First-principles data

[PBE] trigonal ScLuGa₂O₆ [P-3m1, no. 164], at the lattice parameters of ScLuAl₂O₆: electron effective mass = 0.37 m0
[LDA] Cd3Zn3S5Se [P3m1], +3% uniaxial strain along [11-20]: electron effective mass = 0.11 m0
[PBEsol] monoclinic InSbOF₅ [C2/m, no. 12], [001]–[010] shear strain: +2.25%: electron effective mass = 0.38 m0
[r2SCAN] ZrPtS₂Se₂, 2D slab: electron effective mass = 0.41 m0
[LDA] ZrTi3O8 [Cm], +1.6% biaxial strain in the (100) plane: electron effective mass = 2.14 m0
[r2SCAN+rVV10] trigonal Al₅BN₆ [P3m1, no. 156], at 10 GPa: electron effective mass = 0.39 m0
[PBEsol] cubic CsRbTeI₆ [F-43m, no. 216], +4.5% [001] uniaxial strain: electron effective mass = 0.24 m0
[WC] orthorhombic SrTiO₃ [Amm2, no. 38]: electron effective mass = 0.64 m0 [experimental value: SrTiO3 (Pm-3m): electron mass 1.3 m_e (density-of-states, degenerate n-type, Schottky barrier tunnelling)]
[r2SCAN] rutile TiO2 [P42/mnm] (remark: doubtful): electron effective mass = 0.88 m0 [experimental value: TiO2 (anatase, I41/amd): electron mass 1 m_e (approximate)]
[AM05] rhombohedral Li₆CSe [R-3m, no. 166] (remark: doubtful: the gap is so narrow that the bands may be inverted): electron effective mass = 0.41 m0
[LDA] Al3P2As [Pmm2], +2.4% shear strain between [001] and [100]: electron effective mass = 0.30 m0
[r2SCAN] orthorhombic PbZn₂SeTe₂ [Imm2, no. 44] (remark: doubtful): electron effective mass = 0.27 m0